Computed values

Compound	Case	Method	Remark	0 K thermochemical threshold energy [eV]
gas-phase dissociative electron attachment e⁻ + ZnMe(NC4H8) → Zn(NC4H8) + CH3⁻	ligand: pyrrolidino	PBE0-D3(BJ)//ωB97X-D3(BJ)	not checked against measurements	3.19
the gas-phase dissociative ionization e⁻ + Mg(NH2)(NEtMe) → Mg(NEtMe) + NH2⁺ + 2 e⁻	-	ωB97M-V//ωB97X-D3(BJ)	not checked against measurements	14.80
electron-induced dipolar dissociation of gaseous C6F6 into F⁻ and C6F5⁺	parent molecule: hexafluorobenzene	PBE0-D3(BJ)//ωB97X-D3(BJ)	not checked against measurements; a ground state's spin is unsure	11.45
gas-phase DEA reaction HfCl2(OH) + e⁻ → HfCl(OH) + Cl⁻	-	PBE0-D3(BJ)//ωB97X-D3(BJ)	not checked against measurements; the spin-orbit correction may lower a closed shell slightly too much	1.79
electron-induced dipolar dissociation of gaseous TaCl5(OH2) into Cl⁻ and TaCl4(OH2)⁺	-	r²SCAN-D4//ωB97X-D3(BJ)	not checked against measurements	6.92
dissociative electron attachment to gas-phase RuI(CO) producing RuI⁻ and CO	-	B2GP-PLYP-D3(BJ)//ωB97X-D3(BJ)	not checked against measurements; a ground state's spin is unsure	0.39
gas-phase dissociative ionization e⁻ + LaHEt2 → LaHEt + C2H5⁺ + 2 e⁻	-	ωB97M-V//ωB97X-D3(BJ)	not checked against measurements	10.75
gas-phase DEA reaction GaFI2 + e⁻ → GaI2 + F⁻	-	CCSD(T)//ωB97X-D3(BJ)	not checked against measurements	1.80